Simulation summary

clean W(110) surface, surface W atom (bonded to H and 10 W, and to C and Ga of the adsorbate; level with the adsorbate-free surface's top heavy atom) beside reacted GaEt3 (split into C4H10Ga (on W) and C2H5 (on W)), surface coverage 0.88 nm⁻² | r2SCAN ΔSCF on r2SCAN+rVV10 geometries (remark: its lab check passed, but had no case like this; other products may be lower) | core-level W 4f7/2 binding energy (from the Fermi level, calibrated to one measured line) 31.28 eV | core-level W 4f7/2 binding-energy shift (relative to the substrate's own line) -0.11 eV | initial-state part of the W 4f7/2 shift (relative to the substrate's own line) 0.02 eV | final-state (screening) part of the W 4f7/2 shift (relative to the substrate's own line) -0.13 eV